cubic Pt2MnTi (Fm-3m) by DFT (r2SCAN) -> mass per unit volume 13.26 g/cc, energy relative to competing phases 85 meV/atom, E_coh 5.62 eV atom⁻¹, total DOS at the Fermi energy 0.67 per eV per atom